Calculated properties

Ba₇Ag(BO₃)₆ [P-1, No. 2] / r2SCAN shifted to the HSE06 gap / calculated onset above band gap 0.01 eV / onset of direct absorption at 10 per μm 0.41 eV / direct absorption at 589 nm 16 per μm / efficiency of an ideal solar cell 0.5 μm thick by direct absorption 7.7 %
CaIrF₆ [C2/m, No. 12] / r2SCAN shifted to the HSE06 gap / calculated onset above band gap 0.04 eV / onset of direct absorption at 10 per μm 3.37 eV / direct absorption at 589 nm 0.00 per μm / efficiency of an ideal solar cell 0.5 μm thick by direct absorption 6.6 %
Pb₄FeSb₆S₁₄ [P2₁/c, No. 14] / r2SCAN shifted to the HSE06 gap / calculated onset above band gap 0.61 eV / onset of direct absorption at 10 per μm 3.07 eV / direct absorption at 589 nm 0.35 per μm / efficiency of an ideal solar cell 0.5 μm thick by direct absorption 12.7 %
LiTl₄I₅ [R-3m, No. 166] / r2SCAN+rVV10 shifted to the HSE06 gap / calculated onset above band gap 0.64 eV / onset of direct absorption at 10 per μm 3.57 eV / direct absorption at 589 nm 0.00 per μm / efficiency of an ideal solar cell 0.5 μm thick by direct absorption 4.9 %
Cs₃NaIrO₄ [C2/c, No. 15] / r2SCAN shifted to the HSE06 gap / calculated onset above band gap 0.04 eV / onset of direct absorption at 10 per μm 4.01 eV / direct absorption at 589 nm 0.00 per μm / efficiency of an ideal solar cell 0.5 μm thick by direct absorption 6.5 %
Sr₅SnTe₆ [C2/m, No. 12] / r2SCAN+rVV10 shifted to the HSE06 gap / calculated onset above band gap 0.45 eV / onset of direct absorption at 10 per μm 3.28 eV / direct absorption at 589 nm 0.00 per μm / efficiency of an ideal solar cell 0.5 μm thick by direct absorption 5.1 %
BiSBr [Pnma] / r2SCAN shifted to the HSE06 gap with spin–orbit coupling / calculated onset above band gap 0.12 eV / onset of direct absorption at 10 per μm 2.45 eV / direct absorption at 589 nm 1.9 per μm / efficiency of an ideal solar cell 0.5 μm thick by direct absorption 20.6 %
Cs₂GdErTe₄ [P-3m1, No. 164] / r2SCAN+rVV10 shifted to the HSE06 gap (remark: 4f levels left out) / calculated onset above band gap 0.56 eV / onset of direct absorption at 10 per μm 2.80 eV / direct absorption at 589 nm 0.28 per μm / efficiency of an ideal solar cell 0.5 μm thick by direct absorption 12.7 %
Ag₅Hg₄P₈Cl₅ [C2/m, No. 12] / r2SCAN shifted to the HSE06 gap / calculated onset above band gap 0.59 eV / onset of direct absorption at 10 per μm 3.05 eV / direct absorption at 589 nm 0.00 per μm / efficiency of an ideal solar cell 0.5 μm thick by direct absorption 9.7 %
Ag₂FeSnSe₄ [Pmn2₁, No. 31] / r2SCAN+rVV10 shifted to the HSE06 gap / calculated onset above band gap 0.06 eV / onset of direct absorption at 10 per μm 1.39 eV / direct absorption at 589 nm 15 per μm / efficiency of an ideal solar cell 0.5 μm thick by direct absorption 28.8 %
PrSc₃S₆ [P2₁/m, No. 11] / r2SCAN shifted to the HSE06 gap (remark: 4f levels left out) / calculated onset above band gap 0.70 eV / onset of direct absorption at 10 per μm 3.09 eV / direct absorption at 589 nm 0.90 per μm / efficiency of an ideal solar cell 0.5 μm thick by direct absorption 14.6 %
K₂Cu₂GeS₄ [P2/c, No. 13] / r2SCAN shifted to the HSE06 gap / calculated onset above band gap 0.12 eV / onset of direct absorption at 10 per μm 3.17 eV / direct absorption at 589 nm 0.00 per μm / efficiency of an ideal solar cell 0.5 μm thick by direct absorption 7.8 %
CuAlZrS4 [Imma] / r2SCAN shifted to the HSE06 gap / calculated onset above band gap 0.06 eV / onset of direct absorption at 10 per μm 2.37 eV / direct absorption at 589 nm 8.6 per μm / efficiency of an ideal solar cell 0.5 μm thick by direct absorption 27.5 %
Cs₂Ca₂BiSb [P4mm, No. 99] / r2SCAN shifted to the HSE06 gap with spin–orbit coupling / calculated onset above band gap 0.21 eV / onset of direct absorption at 10 per μm 2.27 eV / direct absorption at 589 nm 6.3 per μm / efficiency of an ideal solar cell 0.5 μm thick by direct absorption 24.1 %
Li₃RhNp₂Se₆ [C2/m, No. 12] / r2SCAN shifted to the HSE06 gap / calculated onset above band gap 0.29 eV / onset of direct absorption at 10 per μm 1.45 eV / direct absorption at 589 nm 21 per μm / efficiency of an ideal solar cell 0.5 μm thick by direct absorption 23.7 %
AgIn₂Po₃I [Cm, No. 8] / r2SCAN+rVV10 shifted to the HSE06 gap / calculated onset above band gap 0.21 eV / onset of direct absorption at 10 per μm 1.83 eV / direct absorption at 589 nm 18 per μm / efficiency of an ideal solar cell 0.5 μm thick by direct absorption 16.4 %
K₂SrPaSe₄ [P2/m, No. 10] / r2SCAN+rVV10 shifted to the HSE06 gap / calculated onset above band gap 0.26 eV / onset of direct absorption at 10 per μm 4.46 eV / direct absorption at 589 nm 0.00 per μm / efficiency of an ideal solar cell 0.5 μm thick by direct absorption 7.6 %
LaUO₂I₂ [P4mm, No. 99] / r2SCAN+rVV10 shifted to the HSE06 gap / calculated onset above band gap 0.33 eV / onset of direct absorption at 10 per μm 2.40 eV / direct absorption at 589 nm 0.32 per μm / efficiency of an ideal solar cell 0.5 μm thick by direct absorption 16.6 %
RbCuThSe3 [Cmcm] / r2SCAN+rVV10 shifted to the HSE06 gap / calculated onset above band gap 0.46 eV / onset of direct absorption at 10 per μm 3.52 eV / direct absorption at 589 nm 0.00 per μm / efficiency of an ideal solar cell 0.5 μm thick by direct absorption 4.6 %
Rb₃CeHo₃Se₈ [R-3m, No. 166] / r2SCAN+rVV10 shifted to the HSE06 gap (remark: 4f levels left out) / calculated onset above band gap 0.42 eV / onset of direct absorption at 10 per μm 2.57 eV / direct absorption at 589 nm 0.16 per μm / efficiency of an ideal solar cell 0.5 μm thick by direct absorption 14.3 %
Bi2CuNbO6 [P21/c] / r2SCAN shifted to the HSE06 gap with spin–orbit coupling / calculated onset above band gap 0.14 eV / onset of direct absorption at 10 per μm 2.79 eV / direct absorption at 589 nm 0.00 per μm / efficiency of an ideal solar cell 0.5 μm thick by direct absorption 14.3 %
dilead trioxide [P2₁/c, No. 14] / r2SCAN shifted to the HSE06 gap / calculated onset above band gap 0.22 eV / onset of direct absorption at 10 per μm 2.91 eV / direct absorption at 589 nm 0.00 per μm / efficiency of an ideal solar cell 0.5 μm thick by direct absorption 16.0 %
SrAgSeF [P4/nmm] / r2SCAN shifted to the HSE06 gap / calculated onset above band gap 0.03 eV / onset of direct absorption at 10 per μm 3.63 eV / direct absorption at 589 nm 1.3 per μm / efficiency of an ideal solar cell 0.5 μm thick by direct absorption 20.0 %
CsNaTl₂Br₈ [I-4, No. 82] / r2SCAN+rVV10 shifted to the HSE06 gap / calculated onset above band gap 0.04 eV / onset of direct absorption at 10 per μm 3.10 eV / direct absorption at 589 nm 0.00 per μm / efficiency of an ideal solar cell 0.5 μm thick by direct absorption 9.1 %
Fr₂RbTaTe₄ [I-42m, No. 121] / r2SCAN+rVV10 shifted to the HSE06 gap / calculated onset above band gap 0.02 eV / onset of direct absorption at 10 per μm 2.58 eV / direct absorption at 589 nm 0.00 per μm / efficiency of an ideal solar cell 0.5 μm thick by direct absorption 19.3 %
SrLaFeVO₆ [P1, No. 1] / r2SCAN+U shifted to the HSE06 gap / calculated onset above band gap 0.43 eV / onset of direct absorption at 10 per μm 3.29 eV / direct absorption at 589 nm 0.00 per μm / efficiency of an ideal solar cell 0.5 μm thick by direct absorption 7.9 %
Cr₂S₂IBr [Pmm2, No. 25] / r2SCAN+rVV10 shifted to the HSE06 gap / calculated onset above band gap 0.10 eV / onset of direct absorption at 10 per μm 1.82 eV / direct absorption at 589 nm 7.5 per μm / efficiency of an ideal solar cell 0.5 μm thick by direct absorption 28.2 %
Tl₂CuCoO₄ [Fddd, No. 70] / r2SCAN+U+rVV10 shifted to the HSE06 gap / calculated onset above band gap 0.13 eV / onset of direct absorption at 10 per μm 3.20 eV / direct absorption at 589 nm 5.9 per μm / efficiency of an ideal solar cell 0.5 μm thick by direct absorption 25.0 %
copper iron tin selenide [I-42m, No. 121] / r2SCAN shifted to the HSE06 gap / calculated onset above band gap 0.04 eV / onset of direct absorption at 10 per μm 1.48 eV / direct absorption at 589 nm 42 per μm / efficiency of an ideal solar cell 0.5 μm thick by direct absorption 30.8 %
Rb₃LaCe₂Te₆ [C2/m, No. 12] / r2SCAN+rVV10 shifted to the HSE06 gap / calculated onset above band gap 1.33 eV / onset of direct absorption at 10 per μm 4.03 eV / direct absorption at 589 nm 0.00 per μm / efficiency of an ideal solar cell 0.5 μm thick by direct absorption 2.9 %
SrMgGe [Pnma, No. 62] / r2SCAN shifted to the HSE06 gap / calculated onset above band gap 0.45 eV / onset of direct absorption at 10 per μm 1.50 eV / direct absorption at 589 nm 55 per μm / efficiency of an ideal solar cell 0.5 μm thick by direct absorption 7.7 %
Ta2CoIrSn2 [Pm] / r2SCAN shifted to the HSE06 gap / calculated onset above band gap 0.45 eV / onset of direct absorption at 10 per μm 2.25 eV / direct absorption at 589 nm 4.3 per μm / efficiency of an ideal solar cell 0.5 μm thick by direct absorption 19.7 %